- BaMg3Te4 (I-42m): r²SCAN+rVV10 E_f -1.20 eV/atom